DFT results

| Formula | Space group | observed | Functional | Heat of formation [eV/atom] |
|---|---|---|---|---|
| Ba3As14 | No. 166 | - | r2SCAN+rVV10 | -0.32 |
| tetragonal beta-bismuth trioxide | - | Bi2O3 (monoclinic, P21/c): formation enthalpy = -574 kJ/mol (298 K) | HSEsol | -1.16 |
| Ta2In | P4/nmm | - | r2SCAN+rVV10 | 0.12 |
| PbMgAl2Mo3O11 | No. 186 | - | DFT-r2SCAN | -2.46 |